## Cu3Nb2O8 (No. 2)
r2SCAN and HSE06 results
maximum polar-mode LO frequency ωLO: 911 cm-1

## NdCrS3 (Pnma)
r2SCAN and PBEsol+U results
maximum polar-mode LO frequency ωLO: 380 cm-1

## Al12CaO27Si4 (No. 147)
r2SCAN results
maximum polar-mode LO frequency ωLO: 1054 cm-1

## ordered spinel Ge3Li2NiO8
r2SCAN+U and HSE06 results
maximum polar-mode LO frequency ωLO: 729 cm-1

## C12H8Cl2MnN4 (P21/c)
r2SCAN+rVV10 and HSE06 results
maximum polar-mode LO frequency ωLO: 3218 cm-1

## S3Sr (No. 41)
r2SCAN and r2SCAN+rVV10 results
maximum polar-mode LO frequency ωLO: 483 cm-1

## Cl5Cs2ORh (No. 63)
r2SCAN+rVV10 and HSE06 results
maximum polar-mode LO frequency ωLO: 782 cm-1

## LaO9P3 (No. 20)
r2SCAN results
maximum polar-mode LO frequency ωLO: 1353 cm-1

## Al12O19Sr (No. 186)
r2SCAN results
maximum polar-mode LO frequency ωLO: 914 cm-1

## GeP2S6 (No. 146)
r2SCAN and r2SCAN+rVV10 results
maximum polar-mode LO frequency ωLO: 587 cm-1

## CuFeO5P (No. 62)
r2SCAN+U and HSE06 results
maximum polar-mode LO frequency ωLO: 1177 cm-1

## Ca2GeN4Sn (No. 31)
r2SCAN results
maximum polar-mode LO frequency ωLO: 793 cm-1

## HgHo2O4 (No. 12)
r2SCAN results
maximum polar-mode LO frequency ωLO: 723 cm-1

## Ga2GeNa2Se6 (No. 43)
r2SCAN and r2SCAN+rVV10 results
maximum polar-mode LO frequency ωLO: 304 cm-1

## FP3Sr5 (No. 193)
r2SCAN and r2SCAN+rVV10 results
remark: has imaginary modes
maximum polar-mode LO frequency ωLO: 311 cm-1

## AuCuO4Y2 (No. 187)
r2SCAN results
maximum polar-mode LO frequency ωLO: 729 cm-1

## GeO6RhSb (No. 163)
r2SCAN results
maximum polar-mode LO frequency ωLO: 730 cm-1

## spinel Cr2MgO4
PBEsol+U results
maximum polar-mode LO frequency ωLO: 711 cm-1

## Ca2Hf3O8 (No. 12)
r2SCAN results
maximum polar-mode LO frequency ωLO: 674 cm-1

## GaAl7O12 (R-3)
r2SCAN results
maximum polar-mode LO frequency ωLO: 883 cm-1

## CaO6SnTe (No. 149)
r2SCAN results
maximum polar-mode LO frequency ωLO: 719 cm-1

## Sr6TeSe3S2 (C2/m)
r2SCAN and r2SCAN+rVV10 results
maximum polar-mode LO frequency ωLO: 245 cm-1

## Gd3NbO7 (No. 20)
PBEsol results
maximum polar-mode LO frequency ωLO: 831 cm-1

## C9H11MnN9O2 (No. 15)
r2SCAN+rVV10 and HSE06 results
maximum polar-mode LO frequency ωLO: 3275 cm-1

## GaNi2S3 (No. 9)
r2SCAN+U and PBEsol+U results
maximum polar-mode LO frequency ωLO: 385 cm-1

## BiIn2O6Sc (No. 146)
r2SCAN results
maximum polar-mode LO frequency ωLO: 604 cm-1

## Ca2CuNSe (No. 123)
r2SCAN results
maximum polar-mode LO frequency ωLO: 732 cm-1

## OSr2Te (No. 129)
r2SCAN and r2SCAN+rVV10 results
maximum polar-mode LO frequency ωLO: 471 cm-1

## Al2Fe (No. 70)
r2SCAN and HSE06 results
maximum polar-mode LO frequency ωLO: 413 cm-1

## NaAl(CO3)(OH)2 (No. 74)
r2SCAN results
maximum polar-mode LO frequency ωLO: 3470 cm-1

## AsLaO3 (No. 11)
r2SCAN results
maximum polar-mode LO frequency ωLO: 762 cm-1

## Ag2Cl4Pd (No. 64)
r2SCAN results
maximum polar-mode LO frequency ωLO: 325 cm-1